First-principles data

Si vacancy near the interface of nitrided SiO2 on the polar faces of 4H-SiC, 3.2 Å from interface 1 into the 4H-SiC, Si-face (0001) 4H-SiC in contact with nitrided SiO2 by HISS (remark: one site in one model; a metastable level in HSE06; the same calculation in HSE06 missed its lab check) → ε(-1/-2) − E_VBM, 4H-SiC 2.58 eV